Computed values

r2SCAN predicts that U2N2S (P-3m1) has a total magnetic moment per atom of 0.80 Bohr magnetons per atom.